Calculated properties

GFN1-xTB (tight binding) run on orthorhombic Ge2Si5 in Imma, No. 74, C_Ge center, 12.5% C substitution finished: calculated largest Eg near the Fermi energy = 0.465 eV, calculated energy of the lowest unoccupied state relative to the highest occupied state = 0.465 eV
DFT-PBE run on hexagonal NiCeAs in P6_3/mmc, No. 194 (remark: doubtful) finished: DOS near EF (about ±0.4 eV) = 1.638 states/eV per atom, electron spin polarization in an energy window around EF = 57.24 %